| Crystal | Symmetry | Case | Method | Result | expt. |
|---|---|---|---|---|---|
| GaAsO4 (gallium(III) arsenate) | I-4 | - | r2SCAN | k²_max (thickness-shear mode) 7.8 %; max. clamped-film piezoelectric constant e31,f 0.43 C/m²; (e31,f²/ε)_max 3.8 GPa | - |
| AuBaLi8 | Pmmm | - | r2SCAN+rVV10 | heat of formation -0.10 eV atom⁻¹ | - |
| AlGe3Si6 | Imm2 | - | PBEsol, Reuss's bound at 300 K | B_R (300 K, PBEsol) 78 GPa | - |
| HgPbSe2 | P3m1 | - | HSE06 | calculated minimum direct energy gap 1.14 eV | - |
| Pd5ScH4 | C2 | - | r2SCAN | heat of formation -0.37 eV atom⁻¹ | - |
| PdCo2CaO6 | C2/m | temperature: 300 | r2SCAN | r2SCAN-BTE phonon thermal conductivity at room temperature, maximised over all directions 34.04 W/mK; lattice thermal conductivity along the least conductive direction at room temperature (r2SCAN) 6.12 W/mK; r2SCAN anisotropy ratio (max/min) of the lattice thermal conductivity κ_L at room temperature 5.6; mean κ_lat at room temperature with no phonon–isotope scattering (r2SCAN phonon BTE) 23.21 W/mK; average frequency-normalised phonon broadening at room temperature at the r2SCAN level 0.6 %; four-phonon (4ph) share of scattering among the phonons responsible for heat transport at room temperature from the Peierls–Boltzmann equation in r2SCAN 5 % | - |
| stannite SnHgCu2Te4 | - | - | HSE06 | calculated band gap E_g 0.42 eV | - |
| inverse spinel MgGa2O4 | Imma | - | r2SCAN | calculated band gap E_g 3.45 eV | - |
| LiSn2As3O12 | Cmm2 | element: Sn | r2SCAN+rVV10, harmonic | r2SCAN+vdW rms vibrational amplitude of Sn per Cartesian direction at 298 K 0.053 Å | - |
| Bi2Po2Te | P-3m1 | - | HSE06 | calculated band gap E_g 0.54 eV | - |
| PbHf2 | I4/mmm | - | PBEsol | volume per atom 22.8 Å^3/atom | - |
| SnZnPt | F-43m | - | LDA | mass per unit volume 11.17 g cm⁻³; Fermi-level density of states 0.37 per eV per atom | - |
| NaYS2 | Fd-3m | - | r2SCAN | heat of formation -2.14 eV atom⁻¹ | - |
| AlNbTa6 | Pm-3 | - | r2SCAN | total magnetic moment per atom 0.00 μB/atom | - |
| In3Cu2Ba | P6/mmm | - | PBEsol | heat of formation -0.22 eV atom⁻¹ | - |
| ZnRbAs | P4/nmm | - | r2SCAN+rVV10 | heat of formation -0.53 eV atom⁻¹ | - |
| SnIr | P-62m | - | phonons alone in PBEsol, at 300 K, with spin-orbit coupling | phonon-limited electrical resistivity at room temperature including spin-orbit coupling 6.89 μΩ cm; electron mean free path λ at room temperature (with SOC) 22.7 nm | - |
| Na2O2 (disodium peroxide) | P-62m | - | r2SCAN+rVV10 | ε_s 5.1 | - |
| Co2B (dicobalt boride) | I4/mcm | - | r2SCAN+rVV10 | mass per unit volume 8.34 g cm⁻³; decomposition energy (negative if stable) 7 meV per atom; cohesive energy 5.62 eV atom⁻¹; Fermi-level density of states 0.42 per eV per atom | density 8.05 g/cm³ (tetragonal) |
| CaGe3HCl5 | P3m1 | - | HSE06 with spin-orbit coupling | HSE06 direct–fundamental gap difference including SOC 0.00 eV; HSE06 band gap reduction due to spin-orbit coupling 0.10 eV | - |
| Nb5N7 | C2/m | - | r2SCAN, from the optical spectrum | Drude plasma frequency 4.45 eV | - |
| Au3Y | Pmmn | - | r2SCAN | total magnetic moment per atom 0.00 μB/atom | - |
| NaLaC2O6 | Pmc2_1 | - | r2SCAN | total magnetic moment per atom 0.00 μB/atom | - |
| BiInK3As | Pmc2_1 | - | r2SCAN | total magnetic moment per atom 0.00 μB/atom | - |